ZrHfSe4 (P2/m) was studied in hybrid DFT (HSE06) (remark: doubtful: it includes the strain energy of another functional's geometry), where its formation energy per atom equals -1.55 eV atom⁻¹.

Within GAM, Cu2Mo5Ru (P-6m2) (remark: doubtful: it includes the strain energy of another functional's geometry) is found to have a formation energy per atom of 0.47 eV atom⁻¹.

ZnCu2Br2I2 (P1) was studied in hybrid DFT (HSE06), where its formation energy per atom equals -0.70 eV atom⁻¹.

Ge2Mg2S3Te (Cm) was studied in PET-MAD-S 1.6 (machine-learned potential), where its formation energy per atom equals -0.79 eV atom⁻¹.

Within DFT (LDA), Zn7CdO8 (P3m1) (remark: doubtful: it includes the strain energy of another functional's geometry) is found to have a formation energy per atom of -1.55 eV atom⁻¹.

InLuH4F2 (I4/mmm) was studied in hybrid DFT (HSE06), where its formation energy per atom equals -1.17 eV atom⁻¹.

Within DFT-PBEsol, CuRhCr2 (P4/mmm) is found to have a formation energy per atom of 0.15 eV atom⁻¹.

Within PET-OMAD-S+D3(BJ) (machine-learned potential), PtHf3Se8 (P-1) (P-1 ordered phase) is found to have a formation energy per atom of -1.00 eV atom⁻¹.

Within DFT (LDA), Hf2SrBaO6 (R3m) (remark: doubtful: it includes the strain energy of another functional's geometry) is found to have a formation energy per atom of -3.69 eV atom⁻¹.

Within DFT-PBEsol, CdZnNaKSbAs (P3m1) is found to have a formation energy per atom of -0.33 eV atom⁻¹.

Ag4SiCSe6 (Pm) was studied in OFR2 (remark: doubtful: it includes the strain energy of another functional's geometry), where its formation energy per atom equals 0.08 eV atom⁻¹.

Within MS-PBEl, Fe5Ge7 (I4mm) (remark: doubtful: it includes the strain energy of another functional's geometry) is found to have a formation energy per atom of -0.07 eV atom⁻¹.

SrP6 (Fddd) was studied in DFT (r2SCAN), where its formation energy per atom equals -0.17 eV atom⁻¹.

Within DFT (r2SCAN), BiCsTe2 (R3m) is found to have a formation energy per atom of -0.73 eV atom⁻¹.

Within hybrid DFT (HSE06), SnCs2IClBr2 (Pm) is found to have a formation energy per atom of -1.39 eV atom⁻¹.

Within DFT (r2SCAN), Zr2WCr2Mo (C2/m) is found to have a formation energy per atom of 0.04 eV atom⁻¹.

Within DFT (LDA), Mn3P4 (Immm) (remark: doubtful: it includes the strain energy of another functional's geometry) is found to have a formation energy per atom of 0.00 eV atom⁻¹.

Within DFT-PBEsol, MoFe2AuN (P4/mmm) is found to have a formation energy per atom of -0.12 eV atom⁻¹.

Pb3SeO6 (R-3) was studied in DFT (r2SCAN), where its formation energy per atom equals -1.04 eV atom⁻¹.

rutile-type ZrO2 (P42/mnm) was studied in RPA@r²SCAN, where its formation energy per atom equals -3.63 eV atom⁻¹. As measured, ZrO2 (baddeleyite, P21/c) has a formation enthalpy of -1100.6 kJ/mol (298 K).

CoIrTi2 (R-3m) was studied in DFT (r2SCAN), where its formation energy per atom equals -0.74 eV atom⁻¹.

Within DFT (r2SCAN), Pt2WS4Te2 (C2/m) is found to have a formation energy per atom of -0.24 eV atom⁻¹.

PtFeF6 (P-31c) (ferromagnetic configuration) was studied in rev-vdW-DF2 (remark: doubtful: it includes the strain energy of another functional's geometry), where its formation energy per atom equals -1.68 eV atom⁻¹.

In3Al3Se2S4 (P1) was studied in DFT-PBEsol, where its formation energy per atom equals -0.74 eV atom⁻¹.